DFT results

* Nb2GaC MAX phase (P6_3/mmc), Ge substitutional on Ga, 1 of 8 replaced: DFT-r2SCAN density of electronic states g(E) within roughly 0.4 eV on either side of the Fermi level 0.400 states/eV per atom